Q: What does transition-state theory on HSE06-D3(BJ) on r²SCAN+rVV10 geometries give for one He atom on free-standing monolayer 1H-WS2 with a vacancy of one W and three of its S neighbours (cut from the upper face) (remark: not checked against measurements; the defect has reconstructed, with an atom moved to another site; rough, by a factor of ten or more; no tunnelling)?
A: The log10 of the rate of crossing the barrier through the sheet in s⁻¹ (per opening, from the gas at 1 bar, 25 °C) is -28.6 and the log10 of the rate of crossing the barrier through the sheet in s⁻¹ (per opening, from the gas at 1 bar, 400 °C) is -8.8.

Task: estimate the transition-state theory on HSE06-D3(BJ) on r²SCAN+rVV10 geometries result for a free-standing 1H-WS2 monolayer with one top-face S monovacancy and a single B atom on the sheet (remark: not checked against measurements; bonds of the sheet break open; only between two bound sites, not for getting free; rough, by a factor of ten or more; no tunnelling).
Answer: log10 of the rate of crossing the barrier through the sheet in s⁻¹ (from where it lands from above, 25 °C) -36.7 and log10 of the rate of crossing the barrier through the sheet in s⁻¹ (from where it lands from above, 400 °C) -9.0

Task: estimate the transition-state theory on RPBE-D3(0) on r²SCAN+rVV10 geometries result for one Br atom on free-standing graphene with an O-substituted divacancy (4 rim atoms replaced) (remark: not checked against measurements; bonds of the sheet break open; the atom probably desorbs more easily than it passes; rough, by a factor of ten or more; no tunnelling).
Answer: log10 of the rate of crossing the barrier through the sheet in s⁻¹ (from where it lands, 25 °C) -45.1 and log10 of the rate of crossing the barrier through the sheet in s⁻¹ (from where it lands, 400 °C) -13.8

Q: What does transition-state theory on HSE06-D3(BJ) on r²SCAN+rVV10 geometries give for one Se atom on free-standing monolayer h-BN, 21.8° tilt grain boundary (pentagons and heptagons, B–B bonds) (relaxed defect not equivalent on both faces, the upper face chosen by convention) (remark: not checked against measurements; bonds of the sheet break open; the atom probably desorbs more easily than it passes; rough, by a factor of ten or more; no tunnelling)?
A: The log10 of the rate of crossing the barrier through the sheet in s⁻¹ (from where it lands from above, 25 °C) is -83.1 and the log10 of the rate of crossing the barrier through the sheet in s⁻¹ (from where it lands from above, 400 °C) is -30.0.